At the N12-SX level, CdZnAl4O8 [R3m] shows a calculated E_g^dir of 4.474 eV.
According to hybrid DFT (HSE06), LiYS2 [#141] (-1.6% equibiaxial strain in (001)) has a calculated E_g^dir of 2.969 eV.
At the HSE03+SOC level, NaSrCaInBr6 [R3] shows a calculated E_g^dir of 4.051 eV, a G_Hill of 6.67 GPa, an E_VRH of 17.96 GPa, an elastic constant C11 of 28.21 GPa, an elastic constant C12 of 16.37 GPa and an elastic constant C13 of 15.36 GPa.
At the HSE06+D3(BJ) level, Sn2TiS2Se4 [P-3m1] (+3% biaxial strain in the (0001) plane, other dimensions held) shows a calculated E_g^dir of 0.859 eV, a strain-induced change in total energy of 19.29 meV per atom and a direction-averaged in-plane stress σ_ip (positive for tension) of 4.412 GPa.